Crystal  Symmetry  System  Theory  Remark  Result
Cu2ZrGa intermetallic  Fm-3m  spin-orbit: if heavy  anisotropic Eliashberg theory in r2SCAN  -  T_c (anisotropic Eliashberg, r2SCAN, any SOC correction included) 0.6 K
lead tantalum selenide PbTaSe2  P-6m2  -  r2SCAN  -  rms group velocity of electrons at the Fermi energy 6.31 10⁵ m/s; plasma frequency ω_p along a 4.67 eV; plasma frequency ω_p along b 4.67 eV; unscreened plasma frequency along c 2.33 eV
erbium bismuth oxide ErBiO3  R3c  temperature: 300  HSE06  -  κ_L along the highest-κ_L direction (BTE, HSE06, 300 K) 4.67 W/(m·K); mean lattice contribution to the thermal conductivity at 300 K with all elements monoisotopic (Boltzmann equation, HSE06) 4.58 W/(m·K); proportion of heat-carrying phonon scattering due to 4-phonon interactions at 300 K (Peierls-Boltzmann equation, HSE06 hybrid functional) 11.3 %; MFP below which phonons contribute 50% of κ_lat at 300 K (HSE06, BTE) 59.1 nm; lattice thermal conductivity κ_a at 300 K (Boltzmann transport, HSE06 hybrid functional) 4.67 W/(m·K); phononic thermal conductivity κ_ph parallel to the crystallographic b axis at 300 K from the BTE at the HSE06 level 4.67 W/(m·K)
InGaBi2 intermetallic  I-42d  (1 1 0) surface plane  PBEsol  -  surface energy γ 0.36 J/m²
silver chromium fluoride AgCrF4  P21/c  -  r2SCAN  -  ΔE_f -2.48 eV atom⁻¹
magnesium zinc oxide MgZn3O4  P3m1  -  r2SCAN  -  net spin moment 0.00 μB/atom
Ni2IO6  Pnnm  -  r2SCAN+U  -  fraction of the positive contribution to thermal expansion canceled by modes with negative Grüneisen parameters at 300 K (r2SCAN+U) 0.00 %; mean linear CTE at 300 K (r2SCAN+U, full QHA) 10.2 ppm/K; Eα² at 300 K (Young's modulus E, mean linear CTE α from r2SCAN+U) 16.0 J/(m³ K²)
VO2(M1)  P21/c  no spin  r2SCAN  -  calculated direct band gap 0.58 eV
defect chalcopyrite zinc gallium sulfide  I-4  -  first-order quasi-harmonic phonons in HSE06 (with r2SCAN's k-mesh correction)  -  HSE06 volume at 300 K including vibrational effects 21.47 Å³ per atom; fraction of the positive expansion contribution compensated by NTE modes (mode Grüneisen parameter γ_i < 0) at 300 K, calculated with HSE06 2 %
Y2Te3  Fddd  -  r2SCAN  -  ΔE_f -1.70 eV atom⁻¹
sodium indium selenide NaInSe2  R-3m  -  r2SCAN+rVV10  -  ΔE_f -1.01 eV atom⁻¹
kesterite Ag2ZnSnTe4  -  -  r2SCAN+rVV10  -  r2SCAN phonon thermal conductivity in the a direction at 300 K from Boltzmann transport theory 1.48 W/(m·K); b-axis κ_l at T = 300 K obtained by solving the BTE with the r²SCAN functional 1.48 W/(m·K); κ_L along c at 300 K (r2SCAN-BTE) 1.41 W/(m·K); phonon mean-free-path at a normalised accumulated thermal conductivity of 0.5 at 300 K (Peierls–Boltzmann equation, r²SCAN) 63.4 nm; Tr(κ_L)/3 of the isotopically pure material at 300 K (BTE, r2SCAN functional) 1.46 W/(m·K); 4-phonon to total scattering rate ratio for heat-carrying modes (phonon BTE, r2SCAN, 300 K) 29.6 %
N2 Si1 Ti3  P63/mmc  -  r2SCAN, from the optical spectrum  -  ω_p,intra 3.23 eV
SrV4O9  P4/n  -  HSE06, on the structure from r2SCAN  -  clamped-ion dielectric permittivity ε(∞) 3.51
tin ditelluride  P-3m1  -  vdW-DF3-opt2  -  ΔE_f -0.13 eV atom⁻¹
In2Ti2O7  C2/m  -  r2SCAN  -  cell volume per atom 13.7 Å³ per atom
Li4CoSbO6  C2  -  r2SCAN+U+rVV10  -  calculated direct band gap 3.38 eV
Hf2Pd3Hg  P4mm  -  r2SCAN  -  elastic shear modulus 57 GPa; tensile modulus 154 GPa
rubidium copper tantalum sulfide RbCu2TaS4  Ama2  -  HSE06  -  net spin moment 0.00 μB/atom
S2 Sc2 Se1  Immm  -  HSE06+D3  -  calculated E_g 1.91 eV
lithium tungsten oxide Li7W5O16  P1  -  r2SCAN+U+rVV10  -  elastic shear modulus 48 GPa; tensile modulus 122 GPa
antiperovskite Er3TlC  -  gap: HSE06, wavelength: 365, period: 100, width: 30, height: 150  Meep, on PBEsol  -  wire-grid polarizer extinction ratio at 365 nm 30.1 dB; transmission of the wire grid at 365 nm 66 %
copper cadmium indium sulfide CuCd2InS4  I-42m  -  r2SCAN  -  lattice thermal conductivity along the most conductive direction at 300 K (BTE, r2SCAN) 7.87 W/(m·K)
CuAl5S8 thiospinel  -  -  full matrix elements in PBEsol, on HSE06's bands  not converged  hole mobility μ_h (full matrix elements) 12 cm²/(V s)
barium lanthanum titanium oxide BaLa4Ti4O15  P3c1  -  r2SCAN  -  compression modulus 152 GPa
Co2Ni3  I4/mmm  gap: HSE06  PBEsol, with independent particles  -  absorber thickness for OD = 3 at λ = 193 nm 51 nm; thin-film refractive index (n) at λ = 193 nm 1.34; Im(ñ) of the film at 193 nm 2.13
Y4Mg3Ir2 intermetallic  P2/m  -  r2SCAN  -  electrical resistivity of a square nanowire 8 nm wide at 300 K (r2SCAN) 54.4 μΩ-cm
CaAg2 intermetallic  Imma  -  r2SCAN  -  density 6.15 g/cm³; energy above the lowest-energy combination of other phases -27 meV atom⁻¹; cohesion energy 2.89 eV atom⁻¹; density of states at the Fermi level 0.35 per eV per atom
cesium tin oxide Cs2Sn2O3  Pnma  -  HSE06  -  calculated E_g 3.41 eV
pseudowollastonite-type strontium metagermanate  C2/c  -  derived from HSE06, and from the Bethe-Salpeter equation (on r2SCAN's bands, from G0W0's gap), with any spin-orbit correction  -  excitation energy of the lowest optically active exciton, including any spin-orbit correction 5.88 eV
barium zinc oxide BaZn2O3  Immm  -  r2SCAN  -  net spin moment 0.00 μB/atom
B1 Hf2 N1  Cmcm  -  r2SCAN  -  elastic shear modulus 148 GPa; tensile modulus 365 GPa